At the HSE06 level, tetragonal K1 La1 O6 Ti2 (P4/mmm) shows a calculated minimum direct band gap of 3.513 eV.

At the r2SCAN level, cubic cesium hexafluoromanganate(IV) (Fm-3m) shows an electron effective mass m* of 4.03 mₑ.